Y2MnNi2 (Immm, #71) by DFT (r2SCAN) -> magnetic moment 0.00 Bohr magnetons per atom
Sr2CaPd4Zn3 (P-4m2, #115) by DFT (r2SCAN) -> absorption cross section per unit volume of a small sphere in water from 400 to 700 nm 29 μm²/μm³, absorption cross section per unit volume of a small sphere in water from 700 to 1350 nm 5.6 μm²/μm³
Rb2(N3)I (P4/mbm, #127) by r2SCAN+rVV10 -> distance between nearest nitrogen atoms 1.18 Å, dNN(Rb–N) 3.07 Å, dNN(Rb–I) 3.74 Å
Pd3PtAl3Ge (R3, #146) by DFT (r2SCAN) -> main component Vzz of the EFG tensor at Pd 1.07 ×10²¹ V/m², Pd-site field-gradient asymmetry parameter 0.25, magnitude of e²qQ/h at the Pd site 17.0 MHz, highest ν_NQR(Pd) 5.05 MHz, main component Vzz of the EFG tensor at Al -1.55 ×10²¹ V/m², Al-site field-gradient asymmetry parameter 0.45
CuCrTiS4 (Imma, #74) by DFT (r2SCAN) -> magnitude of e²qQ/h at the Cr site 4.11 MHz, highest ν_NQR(Cr) 2.30 MHz, main component Vzz of the EFG tensor at Ti 1.11 ×10²¹ V/m², Ti-site field-gradient asymmetry parameter 0.29, magnitude of e²qQ/h at the Ti site 6.62 MHz, highest ν_NQR(Ti) 1.41 MHz
C12H12I2N2Zn (C2/c, #15) by hybrid DFT (HSE06) -> theoretical minimum direct band gap 3.33 eV, theoretical band-gap energy (incl. SOC) 3.11 eV, theoretical min. direct gap (incl. SOC) 3.11 eV
CaRu4Si2 (Cmmm) by DFT (r2SCAN) -> dNN(Ru–Si) 2.43 Å, dNN(Ca–Si) 3.06 Å
Ag2SeO4 (Fddd, #70) by DFT (r2SCAN) -> average electron effective mass 0.37 m_0
LaYIrZn (F-43m, #216) by DFT (r2SCAN) (remark: metallic, and in good metals electrons carry most of the heat) -> Wiedemann–Franz estimate of κe at T = 300 K 27 W m⁻¹ K⁻¹, Pugh's ratio B/G 3.17, P-wave velocity VP 3.76 km/s, shear wave velocity 1.77 km/s, average sound velocity 2.00 km/s, Debye characteristic temperature 210 K, minimum lattice contribution to the thermal conductivity 0.51 W m⁻¹ K⁻¹
ScZr2 (P6/mmm, #191) by DFT (r2SCAN) -> density of states at the Fermi level 1.04 per eV per atom
HfTa2Ir9 (P4/mmm, #123) by DFT (r2SCAN) -> average Hf Bader charge 1.91 e, average Ta Bader charge 1.80 e, average Ir Bader charge -0.61 e
ScPt9Al2 (P4/mmm, #123) by DFT (r2SCAN) -> interband part of Im ε(ω) at a photon energy of 3 eV 17, interband part of Im ε(ω) at a photon energy of 5 eV 8.3
AuF2 (Immm, #71) by r2SCAN+rVV10 -> hole effective mass along [100] 1.7 m_0, hole effective mass along b 20 m_0, hole effective mass along c 20 m_0
PaTe2Br2 (C2/m, #12) by r2SCAN+rVV10 -> density of states at the Fermi level 0.39 per eV per atom
Sc6PdGe2 (P-62m, #189) by DFT (r2SCAN) -> reflectance dip wavelength 610 nm, reflectance R(λ_dip) 40 %
Rb2CoCrSe4 (Fddd, #70) by r2SCAN+rVV10 -> atomic volume 28.5 Å³ per atom
ScNiIn5 (P4/mmm, #123) by DFT (r2SCAN) (remark: metallic, and in good metals electrons carry most of the heat) -> Pugh's ratio B/G 3.00, P-wave velocity VP 3.77 km/s, shear wave velocity 1.81 km/s, average sound velocity 2.03 km/s, Debye characteristic temperature 219 K, minimum lattice contribution to the thermal conductivity 0.54 W m⁻¹ K⁻¹
V3W3Al (P-1) by DFT (r2SCAN) -> enthalpy of formation -0.07 eV/atom
PbNb5Se8 (C2/m, #12) by DFT (r2SCAN) -> density of states at the Fermi level 0.33 per eV per atom
Ra2UO3N (Immm, #71) by DFT (r2SCAN) -> average Ra Bader charge 1.56 e, average U Bader charge 2.55 e, average O Bader charge -1.36 e, average N Bader charge -1.57 e
MgPd4Zn3 (P4/mmm) by DFT (r2SCAN) -> atomic volume 14.3 Å³ per atom
Sr2Zn3AlSi4 (P-4m2, #115) by DFT (r2SCAN) -> bare conduction-electron plasma energy Ep 4.82 eV, minimum unscreened plasma energy over polarizations 1.11 eV, lowest plasmon energy 13.85 eV, total solar absorptance of an opaque surface 45 %, visible light transmittance of a 10 nm film 23 %, hyperbolic spectral bandwidth Δ(ħω) 0.58 eV
Na3Cd2USe6 (C2/m, #12) by r2SCAN+rVV10 -> energy above the convex hull 8 meV atom⁻¹, cohesive energy 3.54 eV/atom, mass per unit volume 5.76 g/cm^3, ΔEf with SOC -1.192 eV/atom
NaNb3Cl8 (R-3m, #166) by hybrid DFT (HSE06) -> largest magnitude of the magnetisation integrated over one Nb-centred atomic sphere 0.67 Bohr magnetons
C22H18O6 (C2, #5) by hybrid DFT (HSE06) -> theoretical energy band gap 3.21 eV
NaLi4AuO4 (C2/m, #12) by r2SCAN shifted to the HSE06 gap -> refractive index for 589 nm light polarised at an angle of 40° to the a-axis 1.71, principal index of refraction at λ = 589 nm with vibration direction 50° from c 2.07, b-axis refractive index at 589 nm 2.11
Rb3AgHg2F9 (P-3m1, #164) by DFT (r2SCAN) -> enthalpy of formation -2.12 eV/atom
Y3N2S (P63/mmc) by DFT (r2SCAN) -> interband part of Im ε(ω) at a photon energy of 3 eV 0.96, interband part of Im ε(ω) at a photon energy of 5 eV 5.5
Ti3VCo2 (P4/mmm, #123) by DFT (r2SCAN) -> enthalpy of formation -0.24 eV/atom
Zr2TaZn (Pmmm) by DFT (r2SCAN) -> bare conduction-electron plasma energy Ep 4.76 eV, minimum unscreened plasma energy over polarizations 3.49 eV, lowest plasmon energy 17.07 eV, quasi-static Q_LSPR (−ε1/ε2) at 633 nm 0.21, total solar absorptance of an opaque surface 39 %, visible light transmittance of a 10 nm film 22 %
Ba3V2S8 (R-3m, #166) by r2SCAN+rVV10 -> average electron effective mass 2.40 m_0
Hf2PdCu3 (P4mm, #99) by DFT (r2SCAN) -> interband ε2 averaged over 800–2500 nm 22